Computed values

crystal	symmetry	theory	average distance from Hf to its 6 nearest neighbors [angstrom]
HfGe3O8	Immm	GGA-PBEsol	2.037